First-principles data

At the LAK on r2SCAN geometries level, a Ga atom (bonded to 5 O; 2.60 Å from the defect) at interstitial H (charge -1; as a hydroxyl; nearest metals Ga at 2.6 Å, Ga at 2.6 Å, Zn at 3.1 Å, Zn at 3.1 Å and Zn at 3.2 Å) in a-InGaZnO4 (cooling rate 3 K/ps) (remark: such values missed their lab check; a learned potential made the glass; metals trap two of the electrons, and in HSE06 such forms are almost never as stable as charge +1; includes a lasting rearrangement of the glass) shows a ⁷¹Ga quadrupole coupling C_Q (eQV_zz/h) of 28.7 MHz.